Simulation summary

When CdHgSeTe [#24] is calculated with PET-MAD-S 1.6+D3(BJ) (machine-learned potential), the lowest Γ-point phonon frequency excluding acoustic modes (imaginary reported as negative) is 21.27 cm^-1.
When In₂Al₄Se₃S₃ [#8] is calculated with r²SCAN+D3(BJ), the average distance from S to the nearest atom is 2.316 Å and the average distance from Se to the nearest atom is 2.409 Å.